Simulation summary

crystal  case  theory  remark  result
a-In-Mg-O (In:Mg = 5:1) containing an H_i defect  sample mean  HISS  a learned potential made the glass; not checked against measurements  (+1/-1) transition level below the conduction band minimum (most stable site for each charge state, hydride only for charge -1) -0.95 eV
one F atom replacing one O atom in amorphous Ga-Zn oxide (Ga:Zn atomic ratio 1:2)  on O site, pre-defect bond distances to Ga/Zn/Zn = 1.77/1.90/1.96 Å  HSE06 (relaxed in HSE06)  a learned potential made the glass; not checked against measurements; one site in one model; the ion has left its site, so it's more like an interstitial near a neutral vacancy  trap depth E_c − E_t (+/−) -0.41 eV
F on O's site in amorphous Ga-Zn oxide (Ga:Zn = 5:1)  at an O site originally bonded to Ga at 1.81 Å, Ga at 1.92 Å, Zn at 2.02 Å  DFT-HSE06  a learned potential made the glass; not checked against measurements; one site in one model; the ion has left its site, so it's more like an interstitial near a neutral vacancy  trap depth E_c − E_t (+/−) -0.39 eV
one Cl atom replacing one O atom in amorphous In-Zn oxide (In:Zn atomic ratio 1:5)  at the oxygen site with four zinc nearest neighbours at 1.94, 1.94, 2.03 and 2.14 Å prior to defect formation  HISS  a learned potential made the glass; not checked against measurements; one site in one model; one of its charges may have a lower form; includes a lasting rearrangement of the glass  trap depth E_c − E_t (+/−) -1.09 eV